{"formula": "a C dangling bond (backed by three Si) with added H near the interface of SiO2 on the polar faces of 4H-SiC (model 3)", "case": "0.9 Å into the 4H-SiC from interface 2, the C face, (000-1), of 4H-SiC against SiO2", "xc": "r²SCAN", "remark": "one site in one model; this method missed its lab check", "C-H bond length (charge state 0) [Å]": 1.095, "harmonic C-H stretch wavenumber (charge state 0) [cm-1]": 3047, "anharmonic C-H stretch wavenumber (charge state 0) [cm-1]": 2929, "harmonic C-D stretch wavenumber (charge state 0) [cm-1]": 2237, "anharmonic C-D stretch wavenumber (charge state 0) [cm-1]": 2173}
{"formula": "gaseous Zr(NH2)2⁺", "case": "doublet, cation of: diamidozirconium", "xc": "ωB97X-D3(BJ)", "Zr-N distance (center to ligand) [Å]": 1.960, "N-Zr-N angle [degrees]": 109}
{"formula": "amorphous InGaZnO4 (cooled at 270 K/ps)", "case": "O atom (bonded to 3 In; 2.87 Å from the defect) at an O vacancy holding one H (charge +1; as H on metal; the missing O was bonded to 1 In, 1 Ga and 2 Zn; nearest metals Ga at 1.9 Å, Zn at 2.4 Å, Zn at 2.5 Å, In at 2.8 Å and Ga at 3.3 Å)", "xc": "r²SCAN", "remark": "such values missed their lab check; a learned potential made the glass", "quadrupole coupling C_Q of ¹⁷O [MHz]": 3.77, "field-gradient asymmetry η": 0.21}
{"formula": "YAG (Y3Al5O12)", "sg": "Ia-3d", "case": "interstitial P", "xc": "HSE06", "remark": "a lower state may be missing; the guest may have taken a host atom's site; the host's gap may be too narrow; this method missed its lab check", "transition level above valence band (-1/-3) [eV]": 5.54, "transition level below conduction band (-1/-3) [eV]": 0.76}
{"formula": "monoclinic HfO2", "sg": "P21/c", "case": "C on O's site next to Si on Hf's site, charge +2, at a 3-fold site of O, C1 symmetry", "xc": "PBEsol at r²SCAN's lattice", "mean distance from C to 2 O neighbours (for the defect's C) [Å]": 1.445, "mean distance from Si to 2 O neighbours (for the defect's Si) [Å]": 1.761}
{"formula": "bare NiSi(010), in the setting Pnma, whose b is the shortest axis", "case": "O atom (bonded to C, and to Si of the surface) of intact adsorbed CO2, coverage 0.89 per nm²", "xc": "PBEsol ΔSCF on r²SCAN+rVV10 geometries", "remark": "not checked against measurements; the thin slab distorts; the surface is metastable, as it has a lower form", "core-level O 1s binding-energy shift (relative to O bonded to C in gaseous CO2, after adding the adsorbate-free surface's work function) [eV]": -5.21}
{"formula": "a-HfO2 on a-InGaZnO4", "case": "O atom (bonded to 3 In at 2.08 to 2.29 Å; 2.6 Å from the defect's centre; 4.2 Å into the amorphous InGaZnO4 from the interface) at an O vacancy (charge 0; 5.2 Å into the amorphous InGaZnO4 from the interface) in a stack", "xc": "r²SCAN ΔSCF on HSE06 geometries", "remark": "atoms' shifts narrowly missed their lab check; one small model of the interface", "core-level O 1s binding-energy shift (relative to the same atom without the defect) [eV]": -0.12}
{"formula": "gaseous PtO2⁻", "case": "doublet, anion of: platinum dioxide", "xc": "ωB97X-D3(BJ)", "harmonic wavenumber (mode 1 of 3 in ascending order) [cm-1]": 63, "harmonic wavenumber (mode 2 of 3 in ascending order) [cm-1]": 927, "harmonic wavenumber (mode 3 of 3 in ascending order) [cm-1]": 938}
{"formula": "a-SiO2 with an OH site density of 4.1 sites/nm²", "case": "methoxo(methyl)bis(methylcyclopentadienyl)hafnium adsorbed, lateral cell area 1.45 nm², under 10 Pa of gas", "xc": "transition-state theory on optB88-vdW//r²SCAN+rVV10", "remark": "not checked against measurements; one patch of a glass that a learned potential made; the reference surface relaxed to a lower form; the slab has a lower form", "log10 of the equilibrium fractional coverage by the intact molecule, ignoring reactions (250 °C)": 0.0}
{"formula": "gaseous SiCl(OH)3", "case": "name: chlorotrihydroxysilane", "xc": "ωB97X-D3(BJ)", "Hirshfeld charge on the Si atom [e]": 0.52, "Hirshfeld charge on the Cl atom [e]": -0.16, "Hirshfeld charge on each hydroxo ligand [e]": -0.12}
{"formula": "surface reaction CCHOH_ads → CCHO_ads + H_ads on single-crystal Ru(0001)", "xc": "RPBE//rev-vdW-DF2", "activation barrier from the adsorbed reactant [eV]": 0.75}
{"formula": "Hf-alloyed CaTiO3 perovskite with 5 Hf on the Ti sublattice per 8 formula units", "case": "one special quasirandom structure, stress-free, space group P1", "xc": "r²SCAN+rVV10", "remark": "not checked against measurements", "largest displacement of O from its ideal site [Å]": 0.67}